Within vdW-DF-cx, Al$_{4}$IrPt$_{3}$Y$_{2}$ [P$\bar{4}$m2] is found to have a DOS near E$_{F}$ (about ±0.4 eV) of 0.548 states/eV per atom.

Within PBEsol, the neutral Be$_{\mathrm{i}}$ defect in BeHg$_{6}$Te$_{7}$ [R3] (28-atom supercell) is found to have a largest atomic shift in the host crystal of 1.401 Å.

Within TM, the Au$_{4}$In (100) surface [I4/m] (6.6 Å thin film) (remark: doubtful) is found to have a DOS near E$_{F}$ (about ±0.2 eV) of 0.239 states/eV per atom.

Mn substituting for Ru in VRu2Ga [Fm-3m] (1 in 16) was studied in r2SCAN+rVV10, where its DOS near E$_{F}$ (about ±0.4 eV) equals 0.240 states/eV per atom.

Within r2SCAN-L, the magnesium bismuthide (0001) surface [R$\bar{3}$c] (11.5 Å thin film) is found to have an E$_{vac}$ − E$_{VBM}$ of 5.1 eV.

Within HSE06, Mg3Pb4Se7 [C2/m] is found to have a shortest interatomic distance of 2.650 Å.

Within HSE06, the AgGa$_{2}$Pd$_{2}$Sc (11$\bar{2}$0) surface [P$\bar{3}$m1] (8.8 Å thin film) is found to have a work function Φ of 4.4 eV.

Within EV93, the (100) surface of Hf2Ti3Ge4 [P21/c] (12.9 Å film) is found to have a DOS near E$_{F}$ (about ±0.2 eV) of 0.735 states/eV per atom.

Li2SrSe2 [P-3m1] was studied in PBEsol, where its volume per atom equals 23 Å³ per atom.

Within r²SCAN, the Sc$_{\mathrm{Sb}}$ defect in Cu$_{3}$SbSe$_{4}$ [I$\bar{4}$2m] (1 in every 4 substituted) is found to have a DOS near E$_{F}$ (about ±0.4 eV) of 0.455 states/eV per atom.

Within HISS, Pt substituting for Nb (12-fold site) in Nb5Se4 [I4/m] (10% Pt) is found to have a DOS near E$_{F}$ (about ±0.4 eV) of 0.352 states/eV per atom.

Within MACE-MPA-0 (machine-learned potential), Fe$_{2}$Ni$_{3}$Pt$_{2}$ [C2/m] is found to have an E$_{f}$ of -0.1 eV/atom.

The Ti$_{\mathrm{Sc}}$ defect in InRuScZr [P4mm] (1 in every 8 substituted) was studied in r²SCAN, where its ΔE$_{sub}$ equals 0.7 eV.

Within PBEsol, the P$_{\mathrm{N}}$ defect (site 2 of 2) in N$_{6}$TaTi$_{2}$Zr$_{3}$ [C2/m] (1 in every 18 substituted) is found to have a DOS near E$_{F}$ (about ±0.4 eV) of 0.394 states/eV per atom.

CuO$_{7}$Si$_{2}$Sr$_{2}$ [P$\bar{4}$2$_{1}$m] was studied in r2SCAN+D3(BJ), where its theoretical electronic gap between occupied and empty levels equals 1.009 eV.

AlMg$_{3}$Pd$_{12}$ [P4/mmm] was studied in r²SCAN, where its lattice parameter a equals 3.932 Å and its unit-cell parameter c equals 15.54 Å.

Within SOGGA, Cu$_{4}$Mg$_{5}$Pd [P4/mmm] (remark: doubtful: it includes the strain energy of another functional's geometry) is found to have an E$_{f}$ of -0.2 eV/atom.

Within PBEsol+DMFT, Zr3CrAl2C2 [P3m1] is found to have a largest long-lived d-shell local moment in the paramagnetic state of 1.043 μB and a max. d-shell μ$_{inst}$ of 2.252 μB.

the AgRh$_{2}$Y$_{3}$ (101) surface [P4/mmm] (9.7 Å thin film) was studied in PBEsol, where its theoretical band-gap energy equals 0.0 eV.

The (311) surface of L12 Pt3Sn [Pm-3m] (3.6 Å film) was studied in HSE06 (remark: doubtful: it includes the strain energy of another functional's geometry), where its surface energy γ equals 1.6 J/m2.

Within PBEsol, the B$_{4}$Ti$_{3}$ (100) surface [Immm] (7.6 Å thin film) is found to have a surface energy γ of 3.8 J/m2.

the perovskite barium hafnium sulfide (001) surface (10.4 Å thin film) was studied in r²SCAN (remark: doubtful: the cells may differ in a second way, such as a distortion that only some of them made, so their differences needn't come from the stated change), where its theoretical band-gap energy equals 1.5 eV.

Within r²SCAN, the (110) surface of Nb8Ir [I4/mmm] (20.5 Å film) is found to have a theoretical band-gap energy of 0.0 eV.

Within HISS, the MgN$_{2}$Ti (11$\bar{2}$0) surface [R$\bar{3}$m] (13.5 Å thin film) is found to have a theoretical smallest valence-to-conduction band gap at the same k-point of 2.145 eV.